1. scheelite HfGeO4, point defect Sr_Hf, 1 in 4: r²SCAN lattice constant a 4.921 Å, lattice constant c 10.87 Å, mean distance from the doped site to its 8 nearest neighbours 2.452 Å, change in volume per atom 6.155 %
2. SrIrZn2 (#160), point defect Pt_Ir, 1 in 8: GGA-PBEsol lattice constant a 4.340 Å, lattice constant c 15.90 Å, mean distance from the doped site to its 6 nearest neighbours 2.584 Å, change in volume per atom 0.330 %
3. La2Pt3As (#69), point defect Zn_As, 1 in 6: r²SCAN lattice constant a 8.014 Å, lattice constant b 8.863 Å, lattice constant c 15.37 Å, mean distance from the doped site to its 3 nearest neighbours 2.484 Å, change in volume per atom -0.167 %
4. Ti2Pd3 (C2/m), In substituting for Ti, 1 in 12: GGA-PBEsol lattice constant a 4.666 Å, lattice constant b 14.17 Å, lattice constant c 4.596 Å, mean distance from the doped site to its 12 nearest neighbours 2.875 Å, change in volume per atom 0.858 %
5. sodalite-type Ca4Al6O13, point defect Cu_Ca, 1 in 8: r²SCAN lattice constant a 8.729 Å, mean distance from the doped site to its 4 nearest neighbours 2.070 Å, change in volume per atom -2.234 %
6. Sc2I3 (#12): r2SCAN+D3(BJ) lattice constant a 18.32 Å, lattice constant b 3.859 Å, lattice constant c 10.42 Å, β of the conventional cell 110.8 °
7. Ba2CN2Br2 (#12): HSE lattice constant a 10.30 Å, lattice constant b 4.664 Å, lattice constant c 7.904 Å, density 4.174 g/cm³, mean distance to the nearest neighbour 2.267 Å, β of the conventional cell 96.26 °
8. Sr2Pt3Zn6, (10-10)-cut slab, about 13 Å thick (on the ordered crystal's own axes): GGA-PBEsol lattice constant a 4.100 Å, lattice constant b 7.705 Å, mean distance to the nearest neighbour 2.620 Å, height between the outermost atoms 11.39 Å
9. rock-salt NbC (#225), point defect N_C, 1 in 27: r²SCAN lattice constant a 4.480 Å, mean distance from the doped site to its 6 nearest neighbours 2.295 Å, change in volume per atom -0.115 %
10. C (R-3m), Se substituting for C (site 2 of 2), 1 in 52: r2SCAN+rVV10 lattice constant a 2.468 Å, lattice constant c 21.88 Å, mean distance from the doped site to its 3 nearest neighbours 1.848 Å, change in volume per atom 8.160 %
11. SnSi3CGe3 (#25), point defect Al_Si (next to 2 C), 8.33% Al: r²SCAN lattice constant a 3.712 Å, lattice constant b 7.727 Å, lattice constant c 5.417 Å, mean distance from the doped site to its 2 nearest neighbours 2.209 Å, change in volume per atom 0.188 %
12. LuPdPb (#189): r²SCAN (remark: doubtful: the k-mesh, or the interpolation on it, may be too coarse) lattice constant a 7.666 Å, lattice constant c 3.854 Å
13. Sn2Se3Te (Pm), Al substituting for Sn (next to 5 Se and 1 Te), 1 in 8: r2SCAN+D3(BJ) lattice constant a 6.453 Å, lattice constant b 3.795 Å, lattice constant c 6.734 Å, mean distance from the doped site to its 6 nearest neighbours 2.635 Å, change in volume per atom -1.649 %
14. BaCaMn2O5 (#123), point defect Na_Ca, 1 in 4: r²SCAN (remark: not the ground state) lattice constant a 3.854 Å, lattice constant c 7.516 Å, mean distance from the doped site to its 8 nearest neighbours 2.510 Å, change in volume per atom -1.110 %
15. NaLaTl2I6 (#146), point defect In_Tl (site 1 of 2), 7.14% In: HSE lattice constant a 8.573 Å, lattice constant c 22.00 Å, mean distance from the doped site to its 6 nearest neighbours 3.522 Å, change in volume per atom -0.071 %
16. Nb2SbO7F (Cmmm): HSE lattice constant a 6.422 Å, lattice constant b 10.70 Å, lattice constant c 3.801 Å, density 5.577 g/cm³, mean distance to the nearest neighbour 1.955 Å, mean distance from Nb to its 7 nearest neighbours 2.023 Å
17. Ga2Al2AsSb3 (Cm): HSE lattice constant a 14.15 Å, lattice constant b 4.268 Å, lattice constant c 7.392 Å, density 4.788 g/cm³, mean distance to the nearest neighbour 2.563 Å, β of the conventional cell 100.1 °
18. InGa7N8 (Pm): r²SCAN lattice constant a 5.598 Å, lattice constant b 3.223 Å, lattice constant c 10.52 Å
19. Sc2FeAu (#123): r²SCAN lattice constant a 3.218 Å, lattice constant c 6.589 Å
20. AgAl (#166): r²SCAN lattice constant a 2.930 Å, lattice constant c 53.26 Å
21. Nb14MoRh (#123), point defect Zr_Nb (site 1 of 5), 1 in 28: r²SCAN lattice constant a 6.540 Å, lattice constant c 6.578 Å, mean distance from the doped site to its 8 nearest neighbours 2.892 Å, change in volume per atom 0.657 %
22. YRu2CP (#15), point defect Sr_Y, 1 in 6: r²SCAN lattice constant a 3.808 Å, lattice constant b 10.95 Å, lattice constant c 7.051 Å, mean distance from the doped site to its 4 nearest neighbours 2.714 Å, change in volume per atom 0.987 %
23. MnCo3Al2 (#123): r²SCAN lattice constant a 2.852 Å, lattice constant c 8.484 Å
24. Ta2TiO6 (Cm): r²SCAN lattice constant a 9.044 Å, lattice constant b 6.786 Å, lattice constant c 7.414 Å, density 8.154 g/cm³, mean distance to the nearest neighbour 1.968 Å, β of the conventional cell 115.1 °